- V6IrGa (space group Pm-3, cubic): PBEsol resistivity at 300 K 77.1 μΩ cm
- MgPb2SnSeS3 (space group Pm): PBEsol bulk modulus 60 GPa
- Heusler NbCo2Al (space group Fm-3m, cubic), shear strain of +1.5% between the [001] and [110] directions: PBEsol (remark: without LO-TO splitting) highest zone-center phonon 330 cm-1
- Na2Mg2PSb (space group P4mm, tetragonal): evGW0@PBEsol calculated band gap 1.67 eV